Computed values

formula & space group & system & method & result & experimental value \\
\hline
tetragonal Cs2 H2 Pt1 & I4/mmm & - & PET-MAD-S 1.6+D3(BJ) (machine-learned potential) & E_form -0.37 eV per atom & - \\
tetragonal B1 C1 Mn4 & P4/mcc & superlattice, 1/1 stacking & PET-OMat-S (machine-learned potential) & E_form -0.18 eV per atom & - \\
monoclinic Br1 Cl1 I1 La1 & Pm & superlattice, 3/3 stacking & HSE06 & E_form -2.25 eV per atom & - \\
trigonal ordered Hf2OsAl1.5In1.5 & P-3m1 & superlattice, 2/2 stacking & PET-OMAD-S (machine-learned potential) & B0 141 GPa & - \\
orthorhombic In2 Nb1 O8 V1 & Amm2 & superlattice, 1/1 stacking & MVS & theoretical VBM–CBM gap 3.79 eV & - \\
cubic Hf6 Pd1 Pt1 & Pm-3 & - & PET-OMat-S (machine-learned potential) & B0 126 GPa & - \\
trigonal Ba1 Ge2 & P-3m1 & - & r²SCAN & theoretical VBM–CBM gap 0.00 eV & Ba1 Ge2 (orthorhombic, Pnma): band gap = 1.0 eV \\
F1 I2 La1 & - & 2D form, 2L, parallel, top-layer I over bottom-layer La & r2SCAN+D3(BJ) & ionization potential 6.77 eV & - \\
monoclinic Co2 Fe1 Ge2 Mn1 & P21/c & superlattice, 2/2 stacking & PBEsol+DMFT & maximum PM-phase persistent d-shell moment 3.240 Bohr magnetons; highest instantaneous on-site magnetic moment of the d electrons 3.453 Bohr magnetons & - \\
monoclinic Co1 Ge2 Pd1 Pt6 Si2 & Pm & superlattice, 1/1 stacking & optB88-vdW & theoretical VBM–CBM gap 0.00 eV & - \\
tetragonal Cr1 Pt2 V1 & P4/mmm & superlattice, 4/4 stacking & MACE-MPA-0 (machine-learned potential) & volume 14.3 A^3/atom & - \\
tetragonal Co1 Ir1 Si1 & P4/nmm & - & LDA & theoretical VBM–CBM gap 0.00 eV & - \\